Task: estimate the r²SCAN result for the (100) facet of Ag8Sb [I4/mmm] (8.7 Å thin film) (remark: doubtful).
Answer: workfunction 4.2 eV

Q: What does MN12-SX give for CoAl6Si2 [P-62m]?
A: The average DOS within approximately ±0.4 eV of the Fermi level is 0.188 states/eV per atom.

Task: estimate the GGA-PBEsol result for the (11-20) facet of SrIrZnSn [R3m] (8.8 Å thin film).
Answer: specific surface energy 1.0 J/m2

Task: estimate the LDA result for Sn3Ge4C [P3m1].
Answer: average DOS within approximately ±0.4 eV of the Fermi level 0.147 states/eV per atom

Q: What does r²SCAN give for the (10-10) facet of NbCrP [P-62m] (5.5 Å thin film)?
A: The average DOS within approximately ±0.2 eV of the Fermi level is 0.613 states/eV per atom, the spin polarization ratio near the Fermi energy is 17.10 % and the maximum site-projected spin moment is 2.618 Bohr magnetons.

Task: estimate the r²SCAN result for the (100) facet of Ti3TaW4 [Cmm2] (6.3 Å thin film).
Answer: computed energy gap 0.0 eV

Q: What does LDA give for the (11-20) facet of Cr2InCl6 [P-31m] (6.2 Å thin film)?
A: The electron affinity (EA) is 5.4 eV.

Q: What does r²SCAN give for MgCd2ZnTe4 [Cm]?
A: The computed energy gap is 1.6 eV.

Q: What does HISS give for a neutral I-on-Mn antisite in Rb2MnI6 [Fm-3m] (36-atom cell)?
A: The total spin magnetic moment of the cell is 10 Bohr magnetons and the maximum site-projected spin moment is 4.356 Bohr magnetons.

Q: What does GGA-PBEsol give for substitutional F on the O site (F_O) in haydeeite (MgH6Cu3O6Cl2) (1 of 18 replaced)?
A: The total spin magnetic moment of the cell is 8 Bohr magnetons and the maximum site-projected spin moment is 0.630 Bohr magnetons.

Task: estimate the HSE06 result for the (110) surface of HfCu2In [Fm-3m] (6.7 Å film).
Answer: workfunction 4.6 eV

Q: What does HSE06 give for the (010) surface of CdZn3Se2Te2 [Cm] (8.4 Å film)?
A: The average nearest-neighbor distance is 2.495 Å, the height difference between the highest and lowest nuclei in the film is 7.175 Å and the shortest nearest-neighbor distance is 2.382 Å.

Q: What does HSE06 give for substitutional Al on the Zn site (Al_Zn) (site 2 of 3) in Mg3Cd2Zn3Se8 [Pm] (1 of 6 replaced) (remark: doubtful: it includes the strain energy of another functional's geometry)?
A: The ΔE_sub is 1.1 eV.

Task: estimate the GGA-PBEsol result for substitutional Nb on the Ta site (Nb_Ta) (site 3 of 5) in Ta5Ti3C8 [R3m] (Nb doping level: 6.67%).
Answer: average DOS within approximately ±0.4 eV of the Fermi level 0.288 states/eV per atom

Q: What does r²SCAN give for the (110) facet of Ta8Nb3 [C2/m] (8.9 Å thin film)?
A: The average nearest-neighbor distance is 2.728 Å, the height difference between the highest and lowest nuclei in the film is 7.857 Å and the shortest nearest-neighbor distance is 2.627 Å.

Q: What does r²SCAN give for the (100) facet of AuAsTe [C2/m] (5.9 Å thin film)?
A: The workfunction is 4.4 eV.